First-principles data

cubic Mg2Si, Al_Mg, at the defect's most favorable μ limit / r2SCAN with HSE06 band edges (remark: further charges may be stable) / defect formation energy E^f for a mid-gap Fermi level 0.22 eV
Zn2TeSe [I-42d], F on Te's site, in the growth that favours it most / r2SCAN+rVV10 with HSE06 band edges / defect formation energy E^f for a mid-gap Fermi level 1.56 eV